According to MACE-MPA-0+D3(BJ) (machine-learned potential), HfTiNi2Si2 (R3m) (-1% biaxial strain in the (0001) plane) has a strain-induced change in total energy of 2.839 meV per atom and a direction-averaged in-plane stress σ_ip (positive for tension) of -3.112 GPa. At the GGA-PBEsol level, Co6WTi (Fm-3m) shows a Poisson's ratio (Voigt–Reuss–Hill average) of 0.261, an aggregate compressional wave velocity V_P of 6.653 km/s, a transverse sound velocity v_t of the polycrystalline aggregate of 3.785 km/s and an elastic-constant Debye temperature T_D of 562.7 K. At the optB88-vdW level, BaCdSb2 (P4/nmm) shows a volume per atom of 33.6 Å³ per atom. At the HSE level, Co5Zr (F-43m) (-1.2% uniaxial strain along [111]) shows an electronic DOS in a window of about ±0.2 eV centered on the Fermi energy of 0.467 states/eV per atom, a spin polarisation in the vicinity of the Fermi level of -17.59 % and a maximum local spin moment of 1.890 μB. At the r²SCAN level, TiHfCa2O6 (I4/m) (at 6 GPa) shows a calculated E_g^dir of 3.504 eV. At the MACE-MPA-0 (machine-learned potential) level, BaIrRhO6 (P312) (remark: without LO-TO splitting) shows a maximum zone-center phonon frequency (no LO-TO splitting) of 600 cm^-1. At the GGA-PBEsol level, CdScPS (R3m) shows a min. optical phonon freq. at Γ (imag. as negative) of 43.26 cm^-1, an average electronic part of the relative permittivity of 7.367, a static refractive index n(0) averaged over directions of 2.714 and a double refraction (n_e − n_o) of 0.135. According to DFT-LDA, Ru2VO6 (P42/mnm) (remark: doubtful: it includes the strain energy of another functional's geometry) has a ΔE_f of -1.94 eV per atom. According to DFT-LDA, Pd3AuY2 (P4mm) (remark: doubtful) has an electronic DOS in a window of about ±0.2 eV centered on the Fermi energy of 0.426 states/eV per atom. According to HSE03, barium tetragermanate (P321) (-0.8% biaxial strain in the (11-20) plane) has a calculated band-gap energy of 4.98 eV. According to PET-OMat-S (machine-learned potential), Ba2SrTe3 (P-3m1) has a ΔE_f of -1.78 eV per atom. At the GGA-PBEsol level, RuTiHf2 (P4/mmm) shows an electronic DOS in a window of about ±0.2 eV centered on the Fermi energy of 1.303 states/eV per atom, an average Fermi velocity of 2.944 10⁵ m/s, a G_Hill of 67.29 GPa, an isotropic Young's modulus in the Voigt–Reuss–Hill (VRH) scheme of 175.1 GPa, an elastic stiffness c11 of 266.6 GPa and an elastic stiffness c12 of 92.98 GPa. At the PET-OMat-S (machine-learned potential) level, Pd2CuSn (Pmmn) shows a ΔE_f of -0.40 eV per atom. According to evGW0@r2SCAN, PbBeMgSiAs4 (C2) has a calculated band-gap energy of 0.57 eV. According to r²SCAN, PtRh6Mg (C2/m) has a unit-cell parameter a of 8.551 Å, a unit-cell parameter b of 3.855 Å, a lattice parameter c of 7.710 Å, a theoretical density of 12.27 g/cm^3, a mean nearest-neighbor separation of 2.691 Å and a ∠(a, c) of the conventional cell of 117.0 degrees. At the GGA-PBEsol level, Au3Pt5 (R-3m) shows a volume per atom of 15.7 Å³ per atom.